Simulation summary

crystal, space group, system, method, remark, result
yttrium copper oxide Y₂CuO₂, I4/mmm, lattice parameters set to Y₂AuO₂ values, LDA (VWN), -, average DOS within approximately ±0.2 eV of the Fermi level 0.234 states/eV per atom
NaO₂Cl, C2/c, uniaxial [001] strain of -0.5%, MACE-MPA-0 (machine-learned potential), -, strain energy 0.051 meV atom⁻¹; uniaxial tensile stress (negative in compression) -0.189 GPa
ditantalum silicide, I4/mcm, biaxially strained by -1.2% in the (110) plane, WC, -, average DOS within approximately ±0.2 eV of the Fermi level 0.550 states/eV per atom
barium lutetium telluride BaLuTe₂, P4/mmm, -, HSE06 hybrid DFT, -, calculated energy gap 0.0 eV
InSb2O4Br, P4/mmm, -, HSE06+BSE, -, median photon energy hν for optical transitions 5.491 eV
Hf₂SnSSe₅, Cm, uniaxial [010] strain of +1%, r²SCAN+D3(BJ), without LO-TO splitting, maximum zone-center phonon frequency (no LO-TO splitting) 294 cm^-1
Cu2HgZrSe2Te2, Fmm2, -, r2SCAN meta-GGA, -, D_calc 6.332 g/cm³; average nearest-neighbor distance 2.528 Å; cell length a 8.450 Å; b 8.598 Å; c-axis lattice parameter 12.02 Å; average distance from the Zr site to its 4 nearest neighbors 2.668 Å
MgGa₂SiP₄, I4̄2m, -, r2SCAN meta-GGA, without LO-TO splitting, maximum zone-center phonon frequency (no LO-TO splitting) 472 cm^-1